Computed values

With r²SCAN+rVV10, we obtain for a free-standing (101) film of 5 cation layers cut from tetragonal (P42/nmc) HfO2 (indexed on a 3.6 × 3.6 × 5.2 Å cell, at -3% biaxial strain, bare) (remark: this method missed its lab check) a change from the bulk in the spacing between cation layers 1 and 2 (counted from the surface, mean of both faces) of -8.5 % and a change from the bulk in the spacing between cation layers 2 and 3 (counted from the surface, mean of both faces) of -6.4 %.
With r²SCAN, we obtain for Si-site Mn at the Σ11 symmetric tilt grain boundary with (113) boundary plane and [1-10] tilt axis in fluorite CoSi2 (0.94 nm² per solute atom) (remark: not checked against measurements; the host has moments that may be an artifact; the fracture surfaces are metastable) a Rice-Wang change in the work of separation per solute atom (negative if embrittling) (solute left where the cleavage finds it) of 0.23 eV, a change in the work of separation per area (solute left where the cleavage finds it) of 0.04 J/m² and a free-surface segregation energy from a substitutional site in bulk CoSi2 (negative if bound) (solute left where the cleavage finds it) of -0.46 eV.
With r²SCAN with a full core hole, we obtain for an O atom (of a hydroxyl; neighbours Zn at 2.08 Å (which has 5 O), Zn at 2.11 Å (4 O), In at 2.19 Å (5 O); H at 0.975 Å; 0.98 Å from the defect) at interstitial H (charge +1; as a hydroxyl; nearest metals Zn at 2.5 Å, Zn at 2.5 Å, In at 2.7 Å, Ga at 3.0 Å and Ga at 3.0 Å) in a-InGaZnO4 obtained at a quenching rate of 270 K ps⁻¹ (convolved with a 1 eV broadening function, energies calibrated on the observed peak of ZnO) (remark: not checked against measurements; a learned potential made the glass) a peak cross-section of the O K-edge absorption (1st of 3 peaks) of 1.57 Mb, a peak cross-section of the O K-edge absorption (2nd of 3 peaks) of 1.05 Mb and a peak cross-section of the O K-edge absorption (3rd of 3 peaks) of 0.64 Mb.
With RPBE on r²SCAN+rVV10 geometries, we obtain for one Bi atom on free-standing monolayer 1H-WSe2 with a vacancy of one W and all its six Se neighbours (remark: the same calculation in r2SCAN+rVV10 missed its lab check; the empty opening is metastable) a binding energy (at its deepest site, against the free atom, positive if bound) of 5.13 eV and an energy relative to an adatom on the pristine sheet (at its deepest site) of -5.19 eV.
Calculations on an O atom (bonded to C, and to 2 Mo of the surface) of intact adsorbed hexafluoroacetylacetone (enol) on clean Mo(110) (areal coverage of 0.89 per square nanometer) with PBEsol ΔSCF on r²SCAN+rVV10 geometries (remark: its lab check passed, but had no case like this) yield a core-level O 1s binding energy (from the Fermi level, calibrated to one measured line) of 531.59 eV.
With r²SCAN + T-matrix and Boltzmann transport, we obtain for B_i in 3C-SiC (F-43m, No. 216) (charge +3, defect conc. 1E20 cm-3, w/o free-carrier scattering) (remark: this method missed its lab check on dopants that give free carriers; the defect's scattering is probably a little low) a mean phonon-defect scattering rate (2 THz) of 0.027 ns⁻¹, a mean phonon-defect scattering rate (3 THz) of 0.16 ns⁻¹, a mean phonon-defect scattering rate (4 THz) of 0.62 ns⁻¹, a mean phonon-defect scattering rate (6 THz) of 5.2 ns⁻¹, a mean phonon-defect scattering rate (8 THz) of 55 ns⁻¹ and a mean phonon-defect scattering rate (12 THz) of 170 ns⁻¹.
Calculations on Sn-alloyed polar Pca2₁ ZrO2 with Sn on 12.5% of cation sites (zero stress, single Zr28Sn4O64 SQS cell, homogeneous polarization switching with polar and spacer layers interchanged) with r²SCAN+rVV10 (remark: not checked against measurements; another path to the same state is lower) yield a switching barrier of 58.0 meV per formula unit.
Calculations on C on Si's site next to Zn on Si's site in diamond cubic Si (Fd-3m) (charge -1, spin 1/2, about Cs symmetry, nucleus: C with 3 Si at 1.93 to 1.94 Å and 1 Zn at 2.12 Å, part of the defect, 3.99 Å from the atom with the most spin) with HSE yield a principal ¹³C hyperfine value (smallest in size) of -0.99 MHz, a principal ¹³C hyperfine value (middle in size) of -4.17 MHz, a principal ¹³C hyperfine value (largest in size) of -4.50 MHz and a core-polarization part of the isotropic ¹³C hyperfine coupling of -0.72 MHz.
With LAK on r²SCAN geometries, we obtain for a Ga atom (bonded to 5 O; to 6 O without the defect; 2.14 Å from the defect) at an O vacancy (charge +2; the missing O was bonded to 3 Ga; nearest metals Ga at 2.1 Å, Ga at 2.1 Å, Ga at 2.3 Å, Ga at 2.7 Å and Ga at 3.1 Å) in Ga2O3 with an amorphous structure (remark: such values missed their lab check; a learned potential made the glass) a quadrupole coupling C_Q of ⁷¹Ga of -16.9 MHz.
Calculations on O vacancy in amorphous In–Ga–O with a cation ratio In:Ga of 3:1 (model 5 (180 atoms/cell)) with HISS (remark: a learned potential made the glass; not checked against measurements; corrected for the glass's own relaxation) yield a transition level below conduction band (+2/0, between each charge's most stable site) of -0.48 eV.
With rev-vdW-DF2//r²SCAN+rVV10, we obtain for the reaction MeSO3H → O3SMe* + H* (by O-H scission; MeSO3H = methanesulfonic acid) on clean W(110) (surface cell area 1.13 nm²) (remark: not checked against measurements) a reaction energy (from the separated reactants to the adsorbed products, with the surface annealed) of -2.77 eV.
With HSE06 ΔSCF on r²SCAN geometries, we obtain for a Ga atom (with a share of the trapped electrons; neighbours O at 1.86, 1.88 and 2.12 Å; nearest metal Zn at 2.49 Å; 1.48 Å from the defect) at an O vacancy (charge 0; the missing O was bonded to 1 Ga and 2 Zn; nearest metals Zn at 1.4 Å, Ga at 1.5 Å, Zn at 2.2 Å, Ga at 3.2 Å and Ga at 3.5 Å) in amorphous Ga-Zn mixed oxide with a molar Ga-to-Zn ratio of 1:2 (remark: not checked against measurements; a learned potential made the glass) a core-level Ga 2p binding-energy shift (relative to its element's mean in the defect-free film) of -0.47 eV.
With B2GP-PLYP-D3(BJ)//ωB97X-D3(BJ), we obtain for the gas-phase dissociative electron attachment e⁻ + nBu → 1-C4H8 + H⁻ (parent molecule: butyl radical) (remark: not checked against measurements) a thermochemical threshold energy at 0 K of 0.87 eV.
With PBEsol on r²SCAN geometries, we obtain for W diffusing by the vacancy mechanism in orthorhombic TiSi2 (Fddd, No. 70) (substituting for Ti, as a complex with a vacant Ti site, axes ordered a < b < c) (remark: not checked against measurements) a solute-vacancy binding energy (positive if they attract) of 0.10 eV.
With ωB97X-D3(BJ), we obtain for gaseous InMe2(PH3)⁺ (singlet, cation of: dimethyl(phosphine)indium) a In-C distance (center to ligand) of 2.097 Å, a In-P distance of 2.741 Å, a C-In-C angle of 157 degrees and a C-In-P angle of 101 degrees.
Calculations on a Ga atom (bonded to 4 O at 1.78 to 1.85 Å) in amorphous Ga-Zn mixed oxide with a molar Ga-to-Zn ratio of 1:1 (melt-quench model no. 1, without defects) with r²SCAN (remark: such values missed their lab check; a learned potential made the glass) yield a quadrupole coupling C_Q of ⁷¹Ga of -15.4 MHz and a field-gradient asymmetry η of 0.79.
Calculations on an In atom (bonded to 6 O; 3.92 Å from the defect) at an O vacancy holding one H (charge -1; as H on metal; the missing O was bonded to 3 In and 1 Zn; nearest metals Zn at 1.9 Å, In at 2.2 Å, In at 2.6 Å, In at 3.1 Å and Zn at 3.7 Å) in amorphous phase of In-Ga-Zn-O with 1:1:2 cation stoichiometry with HSE06 on r²SCAN geometries (remark: such values missed their lab check, which had only other elements; a learned potential made the glass; metals trap two of the electrons, and in HSE06 such forms are almost never as stable as charge +1; includes a lasting rearrangement of the glass) yield a quadrupole coupling C_Q of ¹¹⁵In of 174 MHz.
With HSE, we obtain for the H_i-As_Si complex in quartz (SiO2) (P3_221, No. 154) (net magnetization 0 μB (q = 0), 1 μB (q = -1)) (remark: it has rearranged away from the named sites; one charge is never the lowest (negative U); one vibration describes it poorly; from an extrapolated curve; such barriers missed their lab check, and real ones can be far lower) a classical capture barrier from the configuration-coordinate curves (electron capture at charge 0) of 0.82 eV, a Marcus capture barrier (electron capture at charge 0) of 0.43 eV and a Marcus capture barrier (hole capture at charge -1) of 1.49 eV.
With rev-vdW-DF2 on r²SCAN+rVV10 geometries, we obtain for one helium atom on free-standing single-layer hexagonal BN containing a single nitrogen vacancy (the relaxed defect's two sides differ, and one is called the upper) (remark: r2SCAN+rVV10 missed its lab check on the few such cases measured) an adsorption energy (in its physisorption well on the upper side, negative if bound) of -0.024 eV.
Calculations on an O atom (bonded to 4 In at 2.10 to 2.22 Å) in amorphous phase of In-Ga-Zn-O with 3:1:2 cation stoichiometry (melt-quench model no. 1, without defects) with LAK on r²SCAN geometries (remark: such values missed their lab check; a learned potential made the glass) yield a quadrupole coupling C_Q of ¹⁷O of -1.62 MHz.
With r²SCAN, we obtain for an In atom (bonded to 5 O; 3.35 Å from the defect) at an O vacancy (charge 0; the missing O was bonded to 4 Zn; nearest metals Zn at 1.5 Å, Zn at 1.8 Å, Zn at 2.0 Å, Zn at 2.4 Å and Zn at 3.2 Å) in amorphous In-Zn mixed oxide with a molar In-to-Zn ratio of 1:5 (remark: such values missed their lab check, which had only other elements; a learned potential made the glass) a quadrupole coupling C_Q of ¹¹⁵In of 125 MHz and a field-gradient asymmetry η of 0.46.
With scalar-relativistic r²SCAN, we obtain for an isolated system of one neutral hafnium atom and one neutral tungsten atom (vs. Ecm, classical scattering on the repulsive part of V(r), lowest state found) (remark: not checked against measurements) a momentum-transfer cross section (at 100 eV) of 4.93 Å², a momentum-transfer cross section (at 300 eV) of 3.39 Å², a momentum-transfer cross section (at 1000 eV) of 2.08 Å² and a momentum-transfer cross section (at 3000 eV) of 1.25 Å².
With r²SCAN+rVV10 with PBEsol's Born charges and ε∞, we obtain for anatase TiO2 with 1 Ga for Ti and 1 Ta for Ti in 8 formula units (lowest arrangement found, stress-free, space group P-42m, the ideal anatase cell's axes a ≤ b, single domain at 0 K and fixed strain) (remark: this method missed its lab check) a permittivity between fields of ±1 MV/cm (along b) of 46.6, a polarization induced by 1 MV/cm (along b) of 4.04 μC/cm² and an energy density stored at 1 MV/cm (along b) of 2.01 J/cm³.
Calculations on the gas-phase dissociative electron attachment e⁻ + HfCl3(SMe) → HfCl3⁻ + SMe with r²SCAN-D4//ωB97X-D3(BJ) (remark: not checked against measurements) yield a thermochemical threshold energy at 0 K of 2.71 eV.